DFT results

ωB97X-D3(BJ) run on gas-phase ligand exchange Pt(MeCp)(CH3)3 + Al(C2H5)3 → Pt(C2H5)(MeCp)(CH3)2 + Al(C2H5)2(CH3) finished: transition-state entropy at 298 K and 1 bar (relative to the separated reactants, singlet path, step 1 of 2) = -230.9 J/(mol K), zero-point contribution to the transition-state enthalpy (relative to the separated reactants, singlet path, step 1 of 2) = 10.2 kJ/mol
ωB97X-D3(BJ) run on gas-phase ligand exchange Mo((CH3)3CN)2(N(CH3)2)2 + BH3 → MoH((CH3)3CN)2(N(CH3)2) + BH2N(CH3)2 finished: transition-state entropy at 298 K and 1 bar (relative to the separated reactants, singlet path, step 2 of 2) = -180.2 J/(mol K), zero-point contribution to the transition-state enthalpy (relative to the separated reactants, singlet path, step 2 of 2) = 16.3 kJ/mol
ωB97X-D3(BJ) run on vapor-phase conversion of MoH(O)₂Cl and AlH₃ into MoH₂(O)₂ and AlH₂Cl by exchange of ligands finished: transition-state entropy at 298 K and 1 bar (relative to the separated reactants, singlet path, step 1 of 2) = -156.4 J/(mol K), zero-point contribution to the transition-state enthalpy (relative to the separated reactants, singlet path, step 1 of 2) = 10.7 kJ/mol
ωB97X-D3(BJ) (ωB97X-V for some structures) run on gas-phase silylation Ni(dmap)2 + SiH2Cl2 → Ni(SiHCl2)(dmap) + Hdmap, Hdmap: 1-dimethylamino-2-propanol, dmap: 1-dimethylamino-2-propoxide finished: transition-state entropy at 298 K and 1 bar (relative to the separated reactants, triplet path, step 1 of 2) = -159.7 J/(mol K), zero-point contribution to the transition-state enthalpy (relative to the separated reactants, triplet path, step 1 of 2) = -10.2 kJ/mol
ωB97X-D3(BJ) run on gas-phase ligand-exchange reaction Co(acac)2 + BCl₃ → Co(acac)Cl + BCl₂OC(CH₃)(CHC(CH₃)(O)), acac: acetylacetonate finished: transition-state entropy at 298 K and 1 bar (relative to the separated reactants, quartet path, step 2 of 2) = -154.9 J/(mol K), zero-point contribution to the transition-state enthalpy (relative to the separated reactants, quartet path, step 2 of 2) = 2.8 kJ/mol
ωB97X-D3(BJ) run on gas-phase reaction between Rh(hfac)(CO)₂ and AlH(CH₃)₂ that forms RhH(CO)₂ and Al(hfac)(CH₃)₂, hfac: hexafluoroacetylacetonate finished: transition-state entropy at 298 K and 1 bar (relative to the separated reactants, singlet path, step 1 of 2) = -183.8 J/(mol K), zero-point contribution to the transition-state enthalpy (relative to the separated reactants, singlet path, step 1 of 2) = 4.1 kJ/mol
ωB97X-D3(BJ) run on gas-phase reaction Ru(C2H5)Cp(CO)2 + Si(OH)2(OSiH3)2 → Ru(OSi(OH)(OSiH3)2)Cp(CO)2 + C2H6, second reactant: a molecular model of a geminal silanol; surface modeled: silica finished: transition-state entropy at 298 K and 1 bar (relative to the separated reactants, singlet path, step 1 of 2) = -205.8 J/(mol K), zero-point contribution to the transition-state enthalpy (relative to the separated reactants, singlet path, step 1 of 2) = -6.6 kJ/mol
ωB97X-D3(BJ) run on the gas-phase ligand exchange TiCpCl3 + Al(CH3)3 → Ti(CH3)Cl3 + Al(CH3)2Cp finished: transition-state entropy at 298 K and 1 bar (relative to the separated reactants, singlet path, step 1 of 2) = -223.0 J/(mol K), zero-point contribution to the transition-state enthalpy (relative to the separated reactants, singlet path, step 1 of 2) = 7.0 kJ/mol
ωB97X-D3(BJ) run on the gas-phase ligand exchange Rh(CH2CHCH2)(CO)2 + GeH4 → RhH(CO)2 + GeH3CH2CHCH2 finished: transition-state entropy at 298 K and 1 bar (relative to the separated reactants, singlet path, step 1 of 2) = -150.2 J/(mol K), zero-point contribution to the transition-state enthalpy (relative to the separated reactants, singlet path, step 1 of 2) = 5.8 kJ/mol
ωB97X-D3(BJ) run on vapor-phase conversion of IrCl(CO)₃ and SiH₂Cl₂ into IrH(CO)₃ and SiHCl₃ by exchange of ligands finished: transition-state entropy at 298 K and 1 bar (relative to the separated reactants, singlet path, step 2 of 2) = -182.3 J/(mol K), zero-point contribution to the transition-state enthalpy (relative to the separated reactants, singlet path, step 2 of 2) = 2.1 kJ/mol
ωB97X-D3(BJ) run on vapor-phase conversion of WOF₄ and BCl₃ into WOClF₃ and BCl₂F by exchange of ligands finished: transition-state entropy at 298 K and 1 bar (relative to the separated reactants, singlet path, step 1 of 2) = -168.5 J/(mol K), zero-point contribution to the transition-state enthalpy (relative to the separated reactants, singlet path, step 1 of 2) = 1.3 kJ/mol
ωB97X-D3(BJ) run on gas-phase reaction Ru(EtCp)(dmpd) + Si(NH2)4 → Ru(dmpd)(NH2) + Si(NH2)3(cyclo[C(CH2CH3)CHCHCHCH]), second reactant: a molecular model of an amino group; surface modeled: silicon nitride; dmpd: 2,4-dimethylpentadienyl (remark: another of the model's groups binds in the highest saddle, which may lie too low) finished: transition-state entropy at 298 K and 1 bar (relative to the separated reactants, singlet path, step 2 of 2) = -215.6 J/(mol K), zero-point contribution to the transition-state enthalpy (relative to the separated reactants, singlet path, step 2 of 2) = 8.2 kJ/mol
ωB97X-D3(BJ) run on gas-phase ligand exchange Co(acac)2 + AlH(CH3)2 → CoH(acac) + Al(acac)(CH3)2, acac: acetylacetonate finished: transition-state entropy at 298 K and 1 bar (relative to the separated reactants, quartet path, step 2 of 2) = -184.5 J/(mol K), zero-point contribution to the transition-state enthalpy (relative to the separated reactants, quartet path, step 2 of 2) = 8.4 kJ/mol